Task: estimate the PBEsol result for the band of the bend of OH bonded to Si (mixed with the Si-O stretch of OH bonded to Si; motion of the slab's own bonds; the 3rd highest in wavenumber of 3 such; one mode per cell) at the reacting site after the step O-H* + HfCp(NMe2)3 → O-Hf(C5H5)(NMe2)2* + HNMe2 on α-cristobalite SiO2(101) with 4.9 single silanols per nm² (1.6 nm² cell) (remark: such values missed their lab check in r2SCAN+rVV10; the product may have lower forms).
Answer: harmonic wavenumber 978 cm-1